Task: estimate the DFT (r2SCAN) result for Co7Pt3 (C2/m).
Answer: resistivity times mean free path along worst axis 12.1 ×10⁻¹⁶ Ω m² and spin polarisation of current 58 %

Task: estimate the DFT (r2SCAN) result for tetragonal La$_{2}$RhPd$_{3}$Ga$_{4}$ (P$\bar{4}$m2, No. 115).
Answer: resistivity times mean free path along worst axis 33.3 ×10⁻¹⁶ Ω m²